Calculated properties

tetragonal ordered Hf<sub>0.5</sub>Zr<sub>0.5</sub>Cu (space group No. 99) / HSE06 / lowest q = 0 optical phonon frequency ν<sub>opt</sub> (minus sign if imaginary): 126.5 cm^-1
trigonal AgScSe<sub>2</sub> (space group No. 164), at 2 GPa / PBEsol / lowest q = 0 optical phonon frequency ν<sub>opt</sub> (minus sign if imaginary): 71.00 cm^-1 / average lattice thermal conductivity at room temperature: 1.549 W/(m·K) / basal-plane (⊥ c) lattice thermal conductivity at room temperature: 1.646 W/(m·K) / κ<sub>L</sub> along the c axis at room temperature: 1.356 W/(m·K) / direction-averaged lattice contribution to the thermal conductivity at room temperature with every element isotopically pure: 1.553 W/(m·K)